Computed values

According to DFT (PBEsol), Li2BaCrO4 [I-42m] (spins up-down-up-down) has a net magnetic moment of 0.0 μB/atom. At the r2SCAN meta-GGA level, USn3 intermetallic [P4/mmm] (+4.5% biaxial strain in the (110) plane, other dimensions held) shows a net magnetic moment of 0.0 μB/atom. At the TM level, Fe3Rh2PdNi6 intermetallic [Pmm2] shows a net magnetic moment of 1.2 μB/atom. According to DFT-LDA, Sc2ZrCo3 [P4/mmm] (remark: doubtful) has a net magnetic moment of 0.0 μB/atom. According to TM, MnRhCoSi (manganese rhodium cobalt silicide) [F-43m] has a net magnetic moment of 1.2 μB/atom. At the HSE06 hybrid DFT level, SrCrO2 (strontium chromium oxide) [P4/mmm] (+2% biaxial strain in the (100) plane, other dimensions held) shows a net magnetic moment of 0.0 μB/atom. At the rVV10 level, V3S4Se2 [P3m1] shows a net magnetic moment of 0.3 μB/atom. At the optB88-vdW level, CuAgIrBr6 (copper silver iridium bromide) [R3] (remark: doubtful: the smearing may have much effect on the result) shows a net magnetic moment of 0.1 μB/atom. At the DFT (PBEsol) level, Cu2GaTiS4 (copper gallium titanium sulfide) [I-4] shows a net magnetic moment of 0.1 μB/atom. At the optB86b-vdW level, Ba2MnNiAs2N [P1] (spins up-up-down) shows a net magnetic moment of 0.1 μB/atom. At the r2SCAN meta-GGA level, ErPdAs [F-43m] (on the lattice of ErPdSb) shows a net magnetic moment of 1.0 μB/atom. According to SOGGA11, Cu2GaMnSe4 (copper gallium manganese selenide) [Ama2] (remark: not the ground state) has a net magnetic moment of 0.5 μB/atom. At the WC level, MgFeIrSn intermetallic [F-43m] shows a net magnetic moment of 0.1 μB/atom. At the rVV10+SOC level, VPtS2Se2 [Pm] shows a net magnetic moment of 0.2 μB/atom. According to vdW-DF-cx, VNi7 [Fm-3m] has a net magnetic moment of 0.1 μB/atom. According to DFT (PBEsol), CsCl-type CoSi [Pm-3m] (-1.6% uniaxial strain along [001]) has a net magnetic moment of 0.2 μB/atom. According to WC, AgNi2VS4 (silver nickel vanadium sulfide) [P-42m] (+2% biaxial strain in the (001) plane) has a net magnetic moment of 0.2 μB/atom. According to r2SCAN meta-GGA, PdNi4 intermetallic [C2/m] has a net magnetic moment of 0.7 μB/atom. According to DFT (PBEsol), MnIr2Sn4 intermetallic [R-3m] (remark: not the ground state) has a net magnetic moment of 0.5 μB/atom. According to r2SCAN meta-GGA, RhCo2Ni8 intermetallic [C2/m] (-2.4% biaxial strain in the (010) plane) has a net magnetic moment of 0.9 μB/atom. At the DFT (PBEsol) level, Mn3FeAl4 intermetallic [P4/mmm] (-4.5% uniaxial strain along [001]) shows a net magnetic moment of 0.8 μB/atom. According to HSE06 hybrid DFT, monoclinic FeNbO4 [P2/c] (+2% biaxial strain in the (001) plane) has a net magnetic moment of 0.8 μB/atom. At the TPSS level, Ni2MnGa [I4/mmm] shows a net magnetic moment of 1.0 μB/atom. When Ni2MnGa (L21, Fm-3m) is measured, the saturation moment per atom is 1.04 μB (spontaneous magnetisation at 4.2 or 5 K). According to r2SCAN+SOC, FeAlGe (iron aluminum germanide) [Pnma] has a net magnetic moment of 0.3 μB/atom.